Compound  Case  Functional  Remark  Computed band centre of the majority-spin C p impurity band in the band gap above the VBM [eV]  Computed bottom of the majority-spin carbon p level in the gap above the valence band edge [eV]  Computed top of the majority-spin C p level in the gap above the valence band edge [eV]  Electron filling of the majority-spin carbon p level in the bandgap [%]  Percentage of the majority-spin C p in-gap level residing on the C atom [%]
cubic BN (F-43m) with C/(C+B) = 1.56% (1.3×10²¹ cm⁻³)  periodic dopant array, charge state q = 0, cell fixed to the undoped r2SCAN lattice, local symmetry 3m, no SOC  LAK on r²SCAN geometries  not checked against measurements  3.49  3.31  3.56  100  46